Calculated properties

1. amorphous oxide with a metal composition of In:Ga:Zn = 10:1:1, O atom (bonded to 3 In; 3.07 Å from the defect) at an O vacancy (charge 0; the missing O was bonded to 2 In and 1 Ga; nearest metals Ga at 1.8 Å, In at 2.1 Å, In at 2.6 Å, In at 3.1 Å and In at 3.2 Å): DFT-r2SCAN (remark: such values missed their lab check; a learned potential made the glass; it may ionize in a larger cell) C_Q (e²qQ/h) of ¹⁷O 6.60 MHz, electric field gradient asymmetry parameter 0.39
2. a-InGaZnO4 at a low density of 4.75 g/cm³, O atom (bonded to 4 In at 2.05 to 2.52 Å), quenched structure 1, no defects: r²SCAN with semicore states (remark: such values missed their lab check; a learned potential made the glass; the sign means little, as η is near 1) C_Q (e²qQ/h) of ¹⁷O -1.93 MHz
3. amorphous oxide with a metal composition of In:Ga:Zn = 4:1:1, O atom (bonded to 1 In and 2 Ga; 3.25 Å from the defect) at an O vacancy (charge +2; the missing O was bonded to 1 In, 1 Ga and 2 Zn; nearest metals In at 2.3 Å, Zn at 2.4 Å, Zn at 2.5 Å, Ga at 3.1 Å and Zn at 3.2 Å): HSE06 on r²SCAN geometries (remark: such values missed their lab check; a learned potential made the glass; includes a lasting rearrangement of the glass) C_Q (e²qQ/h) of ¹⁷O 5.27 MHz
4. amorphous In-Ga-Zn oxide (In:Ga:Zn = 5:1:3), O atom (bonded to 3 In and 1 Zn; 2.83 Å from the defect) at an O vacancy holding one H (charge +1; as H on metal; the missing O was bonded to 2 In, 1 Ga and 1 Zn; nearest metals In at 2.0 Å, In at 2.2 Å, Zn at 2.5 Å, Ga at 2.8 Å and Zn at 3.6 Å): DFT-r2SCAN (remark: such values missed their lab check; a learned potential made the glass; the structure isn't a minimum in HSE06) C_Q (e²qQ/h) of ¹⁷O 1.92 MHz, electric field gradient asymmetry parameter 0.87
5. amorphous In-Zn oxide (In:Zn = 1:3), O atom (bonded to 1 In and 3 Zn at 1.95 to 2.09 Å), defect-free, quenched sample 3: HSE06 on r²SCAN geometries (remark: such values missed their lab check; a learned potential made the glass) C_Q (e²qQ/h) of ¹⁷O 2.06 MHz
6. amorphous indium zinc oxide with an atomic In:Zn ratio of 1:5, O atom (bonded to 2 In and 1 Zn; 3.31 Å from the defect) at an O vacancy holding one H (charge +1; as H on metal; the missing O was bonded to 3 In; nearest metals In at 2.1 Å, In at 2.2 Å, In at 2.9 Å, In at 3.5 Å and Zn at 3.6 Å): DFT-r2SCAN (remark: such values missed their lab check; a learned potential made the glass) C_Q (e²qQ/h) of ¹⁷O 5.23 MHz, electric field gradient asymmetry parameter 0.29
7. amorphous oxide with a metal composition of In:Ga:Zn = 1:2:1, O atom (bonded to 1 In, 1 Ga and 1 Zn; 3.45 Å from the defect) at interstitial H (charge -1; as H on metal; nearest metals Zn at 1.8 Å, In at 1.9 Å, Zn at 2.8 Å, Ga at 3.0 Å and Zn at 3.2 Å): LAK on r²SCAN geometries (remark: such values missed their lab check; a learned potential made the glass; usually not the lowest form at this charge; includes a lasting rearrangement of the glass) C_Q (e²qQ/h) of ¹⁷O 4.53 MHz
8. amorphous oxide with a metal composition of In:Ga:Zn = 1:1:2, O atom (bonded to 1 In and 2 Ga at 1.82 to 2.15 Å), quenched structure 6, no defects: LAK on r²SCAN geometries (remark: such values missed their lab check; a learned potential made the glass) C_Q (e²qQ/h) of ¹⁷O 3.80 MHz
9. amorphous oxide with a metal composition of In:Ga:Zn = 2:1:1, O atom (bonded to 1 In, 2 Ga and 1 Zn at 1.87 to 2.31 Å), quenched structure 7, no defects: HSE06 on r²SCAN geometries (remark: such values missed their lab check; a learned potential made the glass) C_Q (e²qQ/h) of ¹⁷O 3.09 MHz
10. amorphous gallium zinc oxide with an atomic Ga:Zn ratio of 1:1, O atom (bonded to 3 Ga; 3.17 Å from the defect) at interstitial H (charge -1; as a hydroxyl; nearest metals Ga at 2.4 Å, Zn at 2.4 Å, Ga at 2.7 Å, Ga at 2.8 Å and Ga at 2.8 Å): LAK on r²SCAN geometries (remark: such values missed their lab check; a learned potential made the glass; metals trap two of the electrons, and in HSE06 such forms are almost never as stable as charge +1; includes a lasting rearrangement of the glass) C_Q (e²qQ/h) of ¹⁷O 4.78 MHz
11. amorphous Ga2O3, O atom (bonded to 3 Ga; 2.55 Å from the defect) at interstitial H (charge -1; as H on metal; nearest metals Ga at 1.6 Å, Ga at 1.9 Å, Ga at 2.8 Å, Ga at 2.9 Å and Ga at 2.9 Å): HSE06 on r²SCAN geometries (remark: such values missed their lab check; a learned potential made the glass; usually not the lowest form at this charge) C_Q (e²qQ/h) of ¹⁷O 6.21 MHz
12. amorphous oxide with a metal composition of In:Ga:Zn = 3:1:1, O atom (bonded to 3 In and 1 Zn; 3.51 Å from the defect) at interstitial H (charge +1; as a hydroxyl; nearest metals In at 2.4 Å, In at 2.5 Å, In at 2.6 Å, Ga at 3.1 Å and In at 3.1 Å): DFT-r2SCAN (remark: such values missed their lab check; a learned potential made the glass) C_Q (e²qQ/h) of ¹⁷O 3.56 MHz, electric field gradient asymmetry parameter 0.39
13. amorphous oxide with a metal composition of In:Ga:Zn = 2:2:1, O atom (bonded to 2 In and 1 Ga at 1.80 to 2.12 Å) (the higher in coupling of 2 such), quenched structure 2, no defects: DFT-r2SCAN (remark: such values missed their lab check; a learned potential made the glass) C_Q (e²qQ/h) of ¹⁷O 4.32 MHz, electric field gradient asymmetry parameter 0.70
14. amorphous indium gallium oxide with an atomic In:Ga ratio of 1:2, O atom (bonded to 1 In and 3 Ga at 1.86 to 2.28 Å), quenched structure 1, no defects: DFT-r2SCAN (remark: such values missed their lab check; a learned potential made the glass) C_Q (e²qQ/h) of ¹⁷O -3.76 MHz, electric field gradient asymmetry parameter 0.61
15. amorphous oxide with a metal composition of In:Ga:Zn = 3:2:1, O atom (bonded to 1 In, 1 Ga and 1 Zn; 2.55 Å from the defect) at an O vacancy holding two H (charge 0; as two H on metals; the missing O was bonded to 2 In and 1 Zn; nearest metals In at 2.0 Å, Zn at 2.3 Å, In at 2.4 Å, Ga at 2.8 Å and Ga at 3.4 Å): LAK on r²SCAN geometries (remark: such values missed their lab check; a learned potential made the glass) C_Q (e²qQ/h) of ¹⁷O 5.17 MHz
16. amorphous In-Zn oxide (In:Zn = 1:2), O atom (bonded to 1 In and 3 Zn; 3.33 Å from the defect) at an O vacancy holding one H (charge +1; as H on metal; the missing O was bonded to 3 In and 1 Zn; nearest metals Zn at 2.1 Å, In at 2.1 Å, In at 2.6 Å, In at 3.1 Å and In at 3.2 Å): DFT-r2SCAN (remark: such values missed their lab check; a learned potential made the glass) C_Q (e²qQ/h) of ¹⁷O -2.33 MHz, electric field gradient asymmetry parameter 0.80